Simulation summary

Al at the Hf site in amorphous HfO2 and amorphous SiO2 between TiN(001) electrodes with 1.7 additional O per nm², 9.3 Å from the electrode's outer plane at interface 1 (with the amorphous HfO2) and 2.9 Å from the boundary between the oxides, in the amorphous HfO2, at a site bonded to 7 O, 8.6×10¹³ per cm² / HSE06 (remark: one site in one model; includes a wider rearrangement of the stack; a hybrid's energy for a metal is a doubtful reference; not checked against measurements) / ΔEf at the electrode EF, fcc Al and hcp Hf as chemical-potential references 0.43 eV
vacancy on an O site in a stack of m-HfO2(010) with Mo(110) electrodes on both sides, in m-HfO2, 4.1 Å from the outermost atomic plane of the electrode at interface 2, coordinated by 4 Hf, 9.4×10¹³ cm⁻² / HSE06 (remark: one site in one model; only metastable here; not checked against measurements) / E^f at EF of the metal electrode, vs. O2 molecules 6.22 eV / scavenging energy for moving this site's O to an interstitial site inside the electrode (negative = favourable) 5.74 eV / reaction energy for moving this site's oxygen atom to the nearer interface (negative = exothermic) 1.50 eV
N_i in an a-ZrO2 stack between TiN(001) electrodes with 5.2 O/nm² in excess, at interface 1, 0.9 Å away from the last atomic plane of the electrode, 8.6×10¹³ cm⁻² / HSE06 (remark: one site in one model; not checked against measurements) / E^f at EF of the metal electrode, vs. N2 molecules 1.84 eV
interstitial H in a stack with an a-HfO2 dielectric and Ru(0001) top and bottom electrodes, z = 4.2 Å from the electrode's outer plane, interface 1, within a-HfO2, 10.5×10¹³ cm⁻² / r²SCAN (remark: one site in one model; only one void was searched; not checked against measurements) / E^f at EF of the metal electrode, vs. H2 molecules -0.05 eV
H interstitial in a TiN(111)/monoclinic HfO2(001)/TiN(111) stack, within the electrode, d = 2.8 Å from interface 1, 6.3×10¹³ cm^-2 / PBEsol (remark: one site in one model; not checked against measurements) / E^f at EF of the metal electrode, vs. H2 molecules 2.07 eV
interstitial O in a stack of monoclinic HfO2(001) sandwiched between Ti3AlC(001) electrodes, monoclinic HfO2 side of interface 1, 4.7 Å from the outer electrode plane, sheet density 7.5×10¹³ cm⁻² / r²SCAN (remark: one site in one model; the defect moves or rebonds away from this site; includes a wider rearrangement of the stack; far spins add noise; only one void was searched; not checked against measurements) / E^f at EF of the metal electrode, vs. O2 molecules -5.60 eV